a-InGaZnO₄ obtained at a quenching rate of 3 K ps⁻¹, O atom (bonded to 2 Ga and 1 Zn; 3.70 Å from the defect) at interstitial H (charge -1; as a hydroxyl; nearest metals Ga at 2.2 Å, In at 2.5 Å, Zn at 2.6 Å, Ga at 2.7 Å and Ga at 2.8 Å)
functional: HSE06 on r²SCAN geometries
remark: such values missed their lab check; a learned potential made the glass; it may ionize in a larger cell; metals trap two of the electrons, and in HSE06 such forms are almost never as stable as charge +1; includes a lasting rearrangement of the glass
quadrupole coupling C_Q of ¹⁷O: 4.79 MHz

the gas-phase reaction Ir(hfac)(CO)2 + H2 → IrH(CO)2 + Hhfac, hfac: hexafluoroacetylacetonato
functional: r²SCAN-D4//ωB97M-V
remark: not checked against measurements; the saddle lies below the separated products; oxidative addition wasn't searched
activation enthalpy at 298 K (one step, from separated reactants): 102.8 kJ/mol